DFT results

[HSE06] (001) CdCu₂Se₃SiTe surface [Cm], terminated by a half-occupied layer of Cu over Te, from the bulk band edges: ionization potential = 5.03 eV
[r2SCAN with HSE06 band edges] alpha-MgO₄S, Oᵢ, growth conditions most conducive to defect formation: formation energy with Fermi level at valence band top (charge +1) = 2.39 eV, formation energy with Fermi level at valence band top (charge 0) = 3.75 eV, formation energy with Fermi level at valence band top (charge -1) = 8.36 eV, formation energy with Fermi level at valence band top (charge -2) = 12.38 eV
[r2SCAN+rVV10] skippenite (Bi₂Se₂Te) [R-3m], (01-111) slab, terminated by Se over Bi and Te: filled surface states above valence top = 0.12 eV, tensile surface stress averaged over directions = 0.2 N/m
[r2SCAN+U] (111) FeNbO₆Sr₂ surface [Fm-3m], terminated by a half-occupied layer of Fe over SrO₃: surface energy = 1.52 J/m²
[r2SCAN+rVV10 with HSE06 band edges] hexagonal antiperovskite Ba₃NSb, V_N (remark: further charges may be stable): transition level above valence band (+3/+2) = 0.22 eV, transition level below conduction band (+3/+2) = 1.21 eV, transition level above valence band (+2/+1) = 1.09 eV, transition level below conduction band (+2/+1) = 0.34 eV, transition level below conduction band (+1/0) = 0.01 eV
[r2SCAN with HSE06 band edges] K₂Zn(H₂P₂O₇)₂·2H₂O [P-1], Kᵢ, growth conditions most conducive to defect formation: formation energy with Fermi level at valence band top (charge +1) = -1.57 eV
[r2SCAN with HSE06 band edges] GaO₅ScSr₂ [Ima2], Sr_Sc (remark: further charges may be stable): zero phonon line (electron capture at charge 0) = 3.42 eV, relaxation energy (electron capture at charge 0) = 1.53 eV, mean phonon energy (electron capture at charge 0) = 54 meV, lower bound on the Huang Rhys factor (electron capture at charge 0) = 28.5, classical barrier to nonradiative capture (electron capture at charge 0) = 0.58 eV, emission peak if radiative (electron capture at charge 0) = 1.89 eV
[r²SCAN] monoclinic HfO2 [P21/c], N on O's site next to Y on Hf's site: lowest energy found relative to the nearest pair (charge -2, 4.6 Å apart) = -0.21 eV, lowest energy found relative to the nearest pair (charge -2, 4.92 Å apart) = -0.26 eV